surface-hydroxylated m-HfO2(-111) (2.3 OH_t and 2.3 OH_br per nm²), C atom (in C2H6GaO; bonded to 2 H, C and Ga) of the adsorbed product of the step O-GaEt2* + H2O → O-GaEt(OH)* + C2H6 (earlier: GaEt3 binds at O-H and loses Et as C2H6), surface coverage 0.76 nm⁻² | r2SCAN+rVV10 (remark: the product may have lower forms) | C-H bond distance: 1.09 Å | d(C–C): 1.53 Å | C-Ga bond distance: 1.94 Å | height h above the top non-H atom of the adsorbate-free slab: 2.5 Å
(0001) surface of β-Si3N4 with NH2 and NH coverages of 6.0 and 6.0 nm⁻², C atom (in C6H18N3Zr; bonded to 2 H, N and C; one of 2 alike) of the adsorbed product of the step N-Zr(NEtMe)3* + NH3 → N-Zr(NH2)(NEtMe)2* + HNEtMe (earlier: Zr(NEtMe)4 binds at N-H and loses NEtMe as HNEtMe), surface coverage 0.67 nm⁻² | r2SCAN+rVV10 (remark: the product may have lower forms) | C-H bond distance: 1.10 Å | C-N bond distance: 1.45 Å | d(C–C): 1.53 Å | height h above the top non-H atom of the adsorbate-free slab: 2.8 Å
clean Ta(110), C atom (bonded to H, 2 C and Hf, and to 3 Ta of the surface) of intact adsorbed HfCp(NMe2)3, surface coverage 0.81 nm⁻² | r2SCAN+rVV10 (remark: partly dissociated, with a bond stretched by over 18%) | C-H bond distance: 1.13 Å | smallest bond length d(C–C): 1.54 Å | upper end of the C–C bond-length range: 1.55 Å | C-Hf bond distance: 2.50 Å | length of the shortest bond from carbon to surface tantalum: 2.43 Å | C-Ta bond length to surface (max): 2.72 Å
bare monoclinic ZrO2(-111), C atom (bonded to 3 H and C) of intact adsorbed BuSH, coverage 0.75 per nm² | r2SCAN+rVV10 (remark: at best metastable, as a reacted form is lower) | C-H bond distance: 1.09 Å | d(C–C): 1.52 Å | height h above the top non-H atom of the adsorbate-free slab: 3.1 Å
bare Cu(111), C atom (in CH3Al; bonded to 3 H and Al) of the adsorbed product of the step AlMe2* → AlMe* + Me* (earlier: AlMe3 monomer dissociates at its bond to Me), coverage 1.14 per nm² | r2SCAN+rVV10 (remark: the product may have lower forms) | C-H bond distance: 1.09 Å | C-Al bond distance: 1.95 Å | height h above the top non-H atom of the adsorbate-free slab: 3.8 Å
clean Co(0001), C atom (bonded to 2 H, C and I) of intact adsorbed EtI, surface coverage 1.19 nm⁻² | r2SCAN+rVV10 (remark: at best metastable, as a reacted form is lower) | C-H bond distance: 1.09 Å | d(C–C): 1.50 Å | C-I bond distance: 2.25 Å | height h above the top non-H atom of the adsorbate-free slab: 3.4 Å
α-cristobalite SiO2(101) with 4.9 Cl per nm², C atom (in C2H6Ga; bonded to 3 H and Ga; one of 2 alike) of reacted GaMe3 (split into C2H6ClGa (with Cl from the slab, with no bond to the surface) and CH3 (on Si)), coverage 0.61 per nm² | r2SCAN+rVV10 (remark: other products may be lower) | C-H bond distance: 1.09 Å | C-Ga bond distance: 1.94 Å | height h above the top non-H atom of the adsorbate-free slab: 1.6 Å
H-covered Ru(0001) (θ = 1 ML, fcc sites), C atom (in a molecule with no bond to the surface; bonded to H, O and 2 C) of intact adsorbed AlMe2(OiPr), surface coverage 0.99 nm⁻² | r2SCAN+rVV10 (remark: at best metastable, as a reacted form is lower) | C-H bond distance: 1.12 Å | C-O bond distance: 1.39 Å | d(C–C): 1.52 Å | height h above the top non-H atom of the adsorbate-free slab: 3.5 Å
hydroxylated bixbyite In2O3(111), with 3.4 bridging OH per nm², C atom (in C9H17N2Zr; bonded to H, 2 C and Zr; one of 5 alike) of the adsorbed product of the step O-H* + ZrCp(NMe2)3 → O-Zr(C5H5)(NMe2)2* + HNMe2, coverage 0.56 per nm² | r2SCAN+rVV10 (remark: the product may have lower forms) | C-H bond distance: 1.08 Å | smallest bond length d(C–C): 1.41 Å | upper end of the C–C bond-length range: 1.42 Å | C-Zr bond distance: 2.62 Å | height h above the top non-H atom of the adsorbate-free slab: 4.0 Å
Mo(110), with half a layer of O in threefold hollows (2×1), C atom (in C11H19O2; bonded to H and 2 C) of reacted 2,2,6,6-tetramethyl-3,5-heptanedione (enol) (split into C11H19O2 (on Mo) and H (on O)), coverage 0.55 per nm² | r2SCAN+rVV10 (remark: other products may be lower) | C-H bond distance: 1.08 Å | d(C–C): 1.39 Å | height h above the top non-H atom of the adsorbate-free slab: 2.5 Å
symmetrically dimerized bare diamond(100)(2×1) surface, C atom (in C2H5O; bonded to 2 H, O and C) of reacted EtOH (split into C2H5O (on C) and H (on C)), surface coverage 0.99 nm⁻² | r2SCAN+rVV10 (remark: other products may be lower) | C-H bond distance: 1.10 Å | C-O bond distance: 1.43 Å | d(C–C): 1.51 Å | height h above the top non-H atom of the adsorbate-free slab: 2.3 Å
a-Al2O3 with OH coverage of 7.2 nm⁻², C atom (bonded to H, O and 2 C; one of 4 alike) of intact adsorbed Hf(OiPr)4, surface coverage 0.45 nm⁻² | r2SCAN+rVV10 (remark: one small patch, and a learned potential made the glass; the surface is metastable, as it has a lower form) | C-H bond distance: 1.10 Å | C-O bond distance: 1.41 Å | d(C–C): 1.52 Å | height h above the top non-H atom of the adsorbate-free slab: 0.6 Å
bare TiN(100), C atom (in C4H12NSi; bonded to 3 H and C; one of 3 alike) of the adsorbed product of the step SiH2(NHtBu)2 → SiH2(NHtBu)* + NHtBu*, coverage 0.86 per nm² | r2SCAN+rVV10 (remark: the program warned about the relaxation's electronic state; the product may have lower forms) | C-H bond distance: 1.09 Å | d(C–C): 1.52 Å | height h above the top non-H atom of the adsorbate-free slab: 3.6 Å